crystal & space group & case & method & remark & result & experimental value \\
\hline
alpha-Ge & - & - & GGA-PBEsol & - & Poisson's ratio (Hill) 0.213; Vickers hardness (empirical model) 7.246 GPa; polycrystalline longitudinal sound velocity 4.988 km s⁻¹; isotropic aggregate VS 3.013 km s⁻¹; Debye temperature derived from elastic moduli 349.6 K & Poisson's ratio 0.27 (298 K), microindentation hardness 7.644 GPa, longitudinal speed of sound 5400 m/s, transverse speed of sound 3.207 km/s (cubic, 0 K), Debye temperature 374 K (pure) \\
Ta2WNbC4 & Cmmm & - & optB88-vdW & - & ΔEf -0.47 eV atom⁻¹ & - \\
Ta5Nb2 & R-3m & - & PET-OMAD-S (machine-learned potential) & - & ΔEf 0.00 eV atom⁻¹ & - \\
ZrTiNi & P4/nmm & on the lattice of ZrTiPd & HSE03 & without LO-TO splitting & highest optical phonon frequency at Γ 264 cm-1 & - \\
Ba2HfO4 & I4/mmm & - & HSE06+BSE & - & n_BSE(589 nm) 2.143 & - \\
WPtCd & P4/nmm & -3% biaxial strain in the (001) plane & LDA (VWN) & - & DOS within ~0.2 eV of EF 0.406 states/eV per atom & - \\
V5Si & Cmmm & - & PET-OMat-S (machine-learned potential) & without LO-TO splitting & highest optical phonon frequency at Γ 380 cm-1 & - \\
LiCrSe2 & R3m & - & GGA-PBEsol & doubtful & direction-averaged hole mass mh (harmonic mean) 2.873 m₀ & - \\
Ga2B2As3Sb & Cm & - & GGA-PBEsol & - & ΔEf 0.07 eV atom⁻¹ & - \\
VCu2 & Cmcm & - & MACE-MPA-0 (machine-learned potential) & without LO-TO splitting & highest optical phonon frequency at Γ 225 cm-1 & - \\
In3GaTeS3 & Pm & +0.5% biaxial strain in the (001) plane & PET-MAD-S 1.6 (machine-learned potential) & - & E_strain 0.201 meV per atom; avg. in-plane stress (+ = tension) 0.240 GPa & - \\
In2GaSb3 & P3m1 & - & HSE & - & volume 32.9 A^3/atom & - \\
sinoite (Si2N2O) & - & +1.6% biaxial strain in the (100) plane, other dimensions held & r2SCAN+D3(BJ)-ATM & - & E_strain 6.093 meV per atom; avg. in-plane stress (+ = tension) 5.198 GPa & - \\
Sc3AlPb & Pm-3m & - & GGA-PBEsol & - & ρ_calc 4.739 g/cc; average nearest-neighbor distance ⟨dNN⟩ 2.738 Å; lattice constant a 5.057 Å; mean distance between the aluminum site and the 6 closest atoms 2.528 Å & - \\
InAl3Sb4 & Pmm2 & +1.6% uniaxial strain along [100] & DFT-LDA & - & volume 30.1 A^3/atom & - \\
MgCdSeS & Pc & - & PBEsol+D3(BJ) & doubtful: it includes the strain energy of another functional's geometry & ΔEf -0.87 eV atom⁻¹ & - \\
CoPt2Ni & P2/m & -1.2% biaxial strain in the (001) plane & HSE & - & calculated VBM–CBM gap 0.00 eV & - \\
IrNi5 & Cmmm & -2.25% biaxial strain in the (010) plane, other dimensions held & r2SCAN+rVV10 & - & DOS within ~0.2 eV of EF 1.105 states/eV per atom; spin polarization near the Fermi level -65.70 %; largest local magnetic moment (spin contribution) 0.832 μ_B & - \\
YPdAs & Pnma & - & DFT-LDA & doubtful: it includes the strain energy of another functional's geometry & ΔEf -1.25 eV atom⁻¹ & - \\
Ba2Pd3 & Immm & on the lattice of Sr2Pd3 & MACE-MPA-0 (machine-learned potential) & without LO-TO splitting & highest optical phonon frequency at Γ 170 cm-1 & - \\
In2P2S2TeSe5 & P1 & - & SCAN+rVV10 & - & direction-averaged hole mass mh (harmonic mean) 0.752 m₀ & - \\
Nb8Ni3Ru & C2/m & - & r²SCAN & - & lowest zone-center optical phonon frequency (negative if imaginary) 90.15 cm-1 & - \\
rock-salt InP & Fm-3m & -1.5% uniaxial strain along [111] & revTPSS & - & calculated VBM–CBM gap 0.00 eV & unstrained InP (sphalerite, F-43m): band gap 1.35 eV (at Γ) \\
BeZnSi2Sb3P & P1 & - & GGA-PBEsol & doubtful & ⟨ε∞⟩ 14.61; n∞ (orientational average) 3.822 & - \\
beta-SrCN2 & R-3m & - & rMS-RPBEl & - & calculated Eg (direct) 4.652 eV & - \\
BaPd2Sn2 & C2/m & +2.4% uniaxial strain along [100] & r²SCAN & - & DOS within ~0.2 eV of EF 0.511 states/eV per atom; E_strain 1.949 meV per atom; stress along the uniaxial loading direction (positive for tension) 1.094 GPa & - \\
Ba2Mn4Pb3Ge & Amm2 & - & MACE-MPA-0 (machine-learned potential) & not the ground state & VRH shear modulus G 20.16 GPa; Hill-averaged Young's modulus 51.95 GPa; highest phonon frequency at q = 0 for the cell used in the calculation 207.8 cm-1; Poisson's ratio (Hill) 0.289; polycrystalline longitudinal sound velocity 3.009 km s⁻¹; isotropic aggregate VS 1.640 km s⁻¹ & - \\
full-Heusler Sr2AuBi & - & on the lattice of Sr2AuSb & MS2 & - & calculated Eg (direct) 0.441 eV & - \\
Pb2Zn2S3Te & R3m & on the lattice of Cd2Zn2S3Te & SevenNet-l3i5 (machine-learned potential) & - & lowest zone-center optical phonon frequency (negative if imaginary) -40.08 cm-1 & - \\
ScP2 & P6/mmm & - & AM05 & - & calculated VBM–CBM gap 0.00 eV & - \\
CsRbH4N2 & Pm & +1.5% biaxial strain in the (001) plane & r²SCAN & - & volume 17.0 A^3/atom & - \\
Ta2W2Mo & I4mm & - & DFT-LDA & - & ΔEf -0.15 eV atom⁻¹ & - \\